Calculated properties

With DFT-PBEsol, we obtain for CuBiTe2 (space group R3m) an atomic volume of 31.4 A^3/atom. With MACE-MPA-0 (machine-learned potential), we obtain for AgSeVO5 (space group #57) (+1.5% (100) biaxial strain) an atomic volume of 14.5 A^3/atom.